Simulation summary

Formula & Symmetry & Case & Method & Remark & Result \\
\hline
PdPtGe & P4/nmm & on the lattice of PdNiGe & HSE06 & - & DOS near E_F (about ±0.2 eV) 0.119 states/eV per atom \\
Pt3Cu2 & R-3m & at 12 GPa & HSE06 & doubtful: the average over energy may be far from the value at the Fermi level itself, and can even change the other way & DOS near E_F (about ±0.2 eV) 0.466 states/eV per atom \\
Ba2Cu3 & R-3m & - & r2SCAN & - & DOS near E_F (about ±0.2 eV) 0.502 states/eV per atom; Drude ħω_p (rms average over x, y and z) 3.476 eV; intraband plasma frequency ω_p (E ∥ ab) 3.401 eV; c-axis unscreened plasma energy 3.621 eV; ρ × λ (directional average) 21.02 10⁻¹⁶ Ω m²; ρ_0λ within the basal plane 21.81 10⁻¹⁶ Ω m² \\
RuAu3 & Pm-3m & on the lattice of RuPt3 & HSE06 & - & DOS near E_F (about ±0.2 eV) 0.798 states/eV per atom; Fermi velocity averaged over the Fermi surface 3.834 10⁵ m/s \\
Ru2Ni & P-3m1 & - & LDA & - & DOS near E_F (about ±0.2 eV) 1.405 states/eV per atom; Fermi velocity averaged over the Fermi surface 3.616 10⁵ m/s \\
MgY3C & Pm-3m & +3% uniaxial strain along [110] & r2SCAN & - & DOS near E_F (about ±0.2 eV) 1.181 states/eV per atom; strain energy per atom 6.471 meV per atom; longitudinal stress in uniaxial tension (+) or compression (−) 2.886 GPa \\
CrB-type NbB & Cmcm & +4.5% shear strain between [001] and [010] & rev-vdW-DF2 & - & DOS near E_F (about ±0.2 eV) 0.243 states/eV per atom; Fermi velocity averaged over the Fermi surface 5.869 10⁵ m/s; strain energy per atom 13.53 meV per atom; shear stress 8.320 GPa \\
Ti2GeN & R-3m & - & HISS & - & DOS near E_F (about ±0.2 eV) 0.418 states/eV per atom; Fermi velocity averaged over the Fermi surface 5.837 10⁵ m/s; Hill shear modulus 45.04 GPa; isotropic Young's modulus in the Voigt–Reuss–Hill (VRH) scheme 125.2 GPa; second-order elastic constant C11 295.0 GPa; second-order elastic constant C12 157.6 GPa \\
WPd3 & I4/mmm & at 5 GPa & r2SCAN & - & DOS near E_F (about ±0.2 eV) 0.602 states/eV per atom; Fermi velocity averaged over the Fermi surface 4.251 10⁵ m/s \\
PbCrF6 & R-3 & on the lattice of CaCrF6 & vdW-DF-C09 & - & DOS near E_F (about ±0.2 eV) 0.867 states/eV per atom; near-E_F spin polarization 100 %; highest spin moment of any atom 1.847 μ_B \\
D019 Ni3Sn & - & +1.6% biaxial strain in the (0001) plane & r2SCAN & - & DOS near E_F (about ±0.2 eV) 0.605 states/eV per atom; strain energy per atom 6.413 meV per atom; half-trace of the in-plane stress tensor (compression negative) 4.893 GPa \\
Sc2CuAl3 & Cm & - & rev-vdW-DF2 & - & DOS near E_F (about ±0.2 eV) 0.662 states/eV per atom \\
Zr2TiVN4 & P3m1 & - & PBEsol & - & DOS near E_F (about ±0.2 eV) 0.529 states/eV per atom; Hill shear modulus 134.9 GPa; isotropic Young's modulus in the Voigt–Reuss–Hill (VRH) scheme 348.5 GPa; second-order elastic constant C11 496.0 GPa; second-order elastic constant C12 154.6 GPa; second-order elastic constant C13 159.0 GPa \\
VMoNbS6 & Cm & +2% biaxial strain in the (001) plane, other dimensions held & r2SCAN+D3(BJ) & - & DOS near E_F (about ±0.2 eV) 0.417 states/eV per atom; strain energy per atom 11.61 meV per atom; half-trace of the in-plane stress tensor (compression negative) 4.855 GPa \\
HfSnSe2Te2 & P3m1 & - & r2SCAN+rVV10 & - & DOS near E_F (about ±0.2 eV) 0.145 states/eV per atom \\
Zr2Mo & C2/m & - & vdW-DF-cx & - & DOS near E_F (about ±0.2 eV) 1.321 states/eV per atom; Fermi velocity averaged over the Fermi surface 3.430 10⁵ m/s \\
Au3Zn & P4/mmm & - & r2SCAN & - & DOS near E_F (about ±0.2 eV) 0.264 states/eV per atom; Fermi velocity averaged over the Fermi surface 11.91 10⁵ m/s; Drude ħω_p (rms average over x, y and z) 8.524 eV; intraband plasma frequency ω_p (E ∥ ab) 8.508 eV; c-axis unscreened plasma energy 8.556 eV; ρ × λ (directional average) 9.062 10⁻¹⁶ Ω m² \\
La3Zn & P4/mmm & - & r2SCAN+D4 & - & DOS near E_F (about ±0.2 eV) 1.174 states/eV per atom; Fermi velocity averaged over the Fermi surface 3.586 10⁵ m/s \\
V8Pd & I4/mmm & - & PBEsol & - & DOS near E_F (about ±0.2 eV) 1.032 states/eV per atom \\
WZnAl2 & I-4m2 & -1% biaxial strain in the (001) plane & r2SCAN & - & DOS near E_F (about ±0.2 eV) 0.124 states/eV per atom; strain energy per atom 3.519 meV per atom; half-trace of the in-plane stress tensor (compression negative) -3.989 GPa \\
HfZr2CN2 & Immm & - & r2SCAN+SOC & - & DOS near E_F (about ±0.2 eV) 0.256 states/eV per atom \\
PtGe & P4/nmm & - & BLYP & - & DOS near E_F (about ±0.2 eV) 0.288 states/eV per atom \\
ordered Zr0.5Hf0.5Ru & P4/mmm & on the lattice of ZrTaRu2 & r2SCAN & - & DOS near E_F (about ±0.2 eV) 0.285 states/eV per atom; Fermi velocity averaged over the Fermi surface 5.217 10⁵ m/s; Drude ħω_p (rms average over x, y and z) 4.649 eV; intraband plasma frequency ω_p (E ∥ ab) 4.856 eV; c-axis unscreened plasma energy 4.202 eV; ρ × λ (directional average) 18.56 10⁻¹⁶ Ω m² \\
VWIrNi & Pmmm & - & LDA & - & DOS near E_F (about ±0.2 eV) 0.585 states/eV per atom; Fermi velocity averaged over the Fermi surface 4.809 10⁵ m/s \\
AlAgZn & P-6m2 & on the lattice of MgAgZn & LAK & - & DOS near E_F (about ±0.2 eV) 0.306 states/eV per atom; Fermi velocity averaged over the Fermi surface 9.633 10⁵ m/s \\
ZnIn & P63/mmc & - & r2SCAN & - & DOS near E_F (about ±0.2 eV) 0.290 states/eV per atom; Fermi velocity averaged over the Fermi surface 12.58 10⁵ m/s; Drude ħω_p (rms average over x, y and z) 8.279 eV; intraband plasma frequency ω_p (E ∥ ab) 8.345 eV; c-axis unscreened plasma energy 8.143 eV; ρ × λ (directional average) 10.04 10⁻¹⁶ Ω m² \\
ScHfTi2N4 & P2/m & - & r2SCAN & - & DOS near E_F (about ±0.2 eV) 0.359 states/eV per atom \\
ZrCoNiSi2 & I-4m2 & +1% uniaxial strain along [001] & AM05 & - & DOS near E_F (about ±0.2 eV) 0.780 states/eV per atom; highest spin moment of any atom 0.000 μ_B; strain energy per atom 0.728 meV per atom; longitudinal stress in uniaxial tension (+) or compression (−) 1.898 GPa \\
FeB-type TiSi & Pnma & +0.5% biaxial strain in the (001) plane & PBEsol & - & DOS near E_F (about ±0.2 eV) 0.299 states/eV per atom; strain energy per atom 0.740 meV per atom; half-trace of the in-plane stress tensor (compression negative) 1.648 GPa \\
HfTaNbCu & F-43m & on the lattice of HfTaNbIr & HSEsol+SOC & - & DOS near E_F (about ±0.2 eV) 0.697 states/eV per atom; Fermi velocity averaged over the Fermi surface 3.869 10⁵ m/s \\
GeHf2SiSb2 & P-4m2 & on the lattice of GeNb2SiSb2 & r2SCAN & - & DOS near E_F (about ±0.2 eV) 0.288 states/eV per atom; Drude ħω_p (rms average over x, y and z) 4.739 eV; intraband plasma frequency ω_p (E ∥ ab) 5.452 eV; c-axis unscreened plasma energy 2.816 eV; ρ × λ (directional average) 17.12 10⁻¹⁶ Ω m²; ρ_0λ within the basal plane 12.95 10⁻¹⁶ Ω m² \\
Ga & Cmcm & at 6 GPa & HSE06 & - & DOS near E_F (about ±0.2 eV) 0.283 states/eV per atom; Fermi velocity averaged over the Fermi surface 15.39 10⁵ m/s \\